## SrPtZn in No. 62, Pd_Pt, 1 out of 8
HSE06 hybrid DFT results
density of states within about 0.4 eV of the Fermi level: 0.285 states/eV per atom